Simulation summary

According to r2SCAN+rVV10, orthorhombic Cu3Ni3Sb2 (Pmm2, no. 25) (remark: doubtful: it includes the strain energy of another functional's geometry) has a formation energy from the elements of -0.02 eV/atom.

At the PET-OMat-S (machine-learned potential) level, CuGaSe2 (P4/mmm) shows a formation energy from the elements of -0.23 eV/atom. When CuGaSe2 (I-42d) is measured, the formation enthalpy is -0.8203 eV/atom.

According to PBE+D3, β-Ge3N4 (remark: doubtful: it includes the strain energy of another functional's geometry) has a formation energy from the elements of -0.10 eV/atom. As measured, Ge3N4 (phase not stated) has a formation enthalpy of -68.2 kJ/mol, or -0.101 eV/atom (298 K).

According to PET-MAD-S 1.6 (machine-learned potential), hexagonal AgF3Li2 (P63/mcm, no. 193) has a formation energy from the elements of -2.43 eV/atom.

At the PET-OMAD-S (machine-learned potential) level, hexagonal Al3C4Ta2 (P63/mmc, no. 194) shows a formation energy from the elements of -0.32 eV/atom.

According to PBE+SOC, trigonal Ge3Si2Sn (P3m1, no. 156) (remark: doubtful: it includes the strain energy of another functional's geometry) has a formation energy from the elements of 0.11 eV/atom.

At the PW91 level, zinc-blende NNb (F-43m, no. 216) (remark: doubtful: it includes the strain energy of another functional's geometry) shows a formation energy from the elements of -0.79 eV/atom. Experiment gives NNb (ε, hexagonal, P63/mmc) a formation enthalpy of -234 kJ/mol.

According to DFT-PBE, orthorhombic Cr2Sn6Ti (C222, no. 21) (remark: doubtful) has a formation energy from the elements of 0.17 eV/atom.

According to MS2, trigonal ordered MgS0.5Se0.5 (P3m1, no. 156) (remark: doubtful: it includes the strain energy of another functional's geometry) has a formation energy from the elements of -1.45 eV/atom.

At the DFT-PBEsol level, HfZr2GeO8 (R-3m) shows a formation energy from the elements of -2.93 eV/atom.

According to DFT-r2SCAN, trigonal AlAsB2Sb2 (P3m1, no. 156) (remark: doubtful: it includes the strain energy of another functional's geometry) has a formation energy from the elements of 0.08 eV/atom.

According to DFT (LDA), tetragonal AgPt (P4/mmm, no. 123) has a formation energy from the elements of 0.05 eV/atom.

At the optB86b-vdW level, orthorhombic NbSi6Ta2 (C222, no. 21) (remark: doubtful: it includes the strain energy of another functional's geometry) shows a formation energy from the elements of -0.49 eV/atom.

According to PET-OMat-S (machine-learned potential), WSi (P-6m2) has a formation energy from the elements of -0.06 eV/atom.

According to DFT-PBE, PbSrZr2O6 (P4mm) has a formation energy from the elements of -2.88 eV/atom.

At the SevenNet-l3i5 (machine-learned potential) level, cubic ordered Sc0.25Al0.75N (P-43m, no. 215) shows a formation energy from the elements of -1.41 eV/atom.